First-principles data

Compound, Space group, System, Method, λ, Mean free path le of conduction electrons at room temperature [nm]
yttrium lanthanum silicide (YLaSi2), Amm2, in the CaLaSi2 lattice, DFT-PBEsol, 0.337, 4.774